Simulation summary

* (001) beta-MnB surface, 8.2 Å thick film: LDA (remark: doubtful: it includes the strain energy of another functional's geometry) γ_surf 4.07 J/m^2
* (100) AlB2N2P surface [Imm2, orthorhombic], 5.1 Å thick film: GGA-PBEsol ionisation energy 5.24 eV
* ordered GaAs0.25P0.75 [P-43m, cubic]: GFN1-xTB (tight binding) isotropic aggregate VS 2.924 km s⁻¹, Debye temperature ΘD from the average sound velocity 341.7 K
* (010) cotunnite-type CaH2 surface [Pnma, orthorhombic], 7.1 Å thick film: GGA-PBEsol slab thickness d between the centres of the outermost atoms 5.931 angstrom, shortest interatomic distance d_min 2.116 angstrom
* (001) Pt3Au surface [C2/c, monoclinic], 9.1 Å thick film: GGA-PBE (remark: doubtful: it includes the strain energy of another functional's geometry) γ_surf 1.15 J/m^2
* NiAl2O4 spinel: revPBE net magnetic moment μ 0.29 Bohr magnetons per atom
* NiCdSn2, (10-10) slab, roughly 7 angstroms thick, using the ordered phase's crystallographic axes: GGA-PBE density of states N(E) averaged over approximately EF ± 0.2 eV 0.578 states/eV per atom
* (110) Al2Ru surface [Fm-3m, cubic], 8.2 Å thick film: LDA density of states N(E) averaged over approximately EF ± 0.2 eV 0.578 states/eV per atom
* In2Ga3As3N2 [C2, monoclinic]: GGA-PBEsol maximum zone-centre vibrational frequency of the computational cell 551.1 1/cm, enthalpy of mixing ΔH_mix from the C2 end members In2Ga3As5 and In2Ga3N5 112.6 meV per atom
* TiMoN2 [P3m1, trigonal]: WC density of states N(E) averaged over approximately EF ± 0.4 eV 0.505 states/eV per atom, highest spin moment of any atom 0.000 μB
* RhTe2 [Pnnm], (100) surface, 8.1 Å film: GGA-PBE (remark: doubtful: it includes the strain energy of another functional's geometry) γ_surf 0.79 J/m^2
* (100) ordered Ga0.2Al0.8As surface [I-4, tetragonal], 4.5 Å thick film: HSE (remark: doubtful: the step to a band edge, which was taken from another method's bands, may not hold here) calculated E_gap 0.55 eV
* Heusler VCo2Sn, Al atom occupying a Sn lattice site, substitution level 1/8: GGA-PBE (remark: doubtful: the average over energy may be far from the value at the Fermi level itself, and can even change the other way) spin polarization near the Fermi level 53.28 %
* CsRbCl2 [P4/mmm], (110) surface, 13.5 Å film: r²SCAN electron affinity (EA) 0.72 eV
* NbWSe4 [Pmma], Sb substituting for Se (next to 1 Nb and 2 W), 1 in 16: vdW-DF2 (remark: doubtful: it includes the strain energy of another functional's geometry) substitution energy 2.16 eV
* (001) K2NiF4-type Ba2SnO4 surface, 19.9 Å thick film: GGA-PBEsol ionisation energy 3.80 eV
* Pt3TeS3Se2 [Cm], neutral S-on-Se antisite (site 1 of 2), 27-atom cell, from the pure elements: PET-MAD-S 1.6 (machine-learned potential) (remark: doubtful: it includes the strain energy of another functional's geometry) energy of formation -0.07 eV
* ordered Sn0.5Ge0.5S0.5Se0.5 [Pmc2_1, orthorhombic], freestanding sheet, number of layers: 3: rev-vdW-DF2 (remark: doubtful) ionisation energy 5.01 eV
* Ru2FeSn [Fm-3m], neutral Fe-on-Sn antisite, 32-atom cell: GGA-PBEsol average outward relaxation of the first-neighbor shell around the defect -0.102 angstrom, maximum host-atom displacement 0.102 angstrom
* ordered GeS0.25Se0.5Te0.25 [R3m, rhombohedral]: PBE0 calculated largest gap near EF 1.266 eV, calculated energy of the lowest unoccupied state relative to the highest occupied state 1.266 eV
* (010) ordered Sc0.5In0.25Ga0.25N surface [P2_1/m, monoclinic], 6.3 Å thick film: r²SCAN (remark: doubtful: it includes the strain energy of another functional's geometry) γ_surf 2.10 J/m^2
* Cs2Pd3S4 [Fmmm, orthorhombic]: LDA (remark: doubtful: it includes the strain energy of another functional's geometry) formation energy from the elements -0.87 eV/atom
* PtPd2NiGe4 [Pm, monoclinic], As atom occupying a Ge lattice site (next to 2 Ni, 3 Pd and 1 Pt), x_As = 25%: GGA-PBE a 5.675 angstrom, lattice constant b 3.671 angstrom, c-axis lattice parameter 6.223 angstrom, average distance from the dopant site to its 6 nearest neighbors 2.578 angstrom, change in cell volume per atom 1.494 %
* (11-20) FeCoSi4 surface [R-3m, rhombohedral], 3.8 Å thick film: GGA-PBEsol (remark: doubtful) workfunction 4.84 eV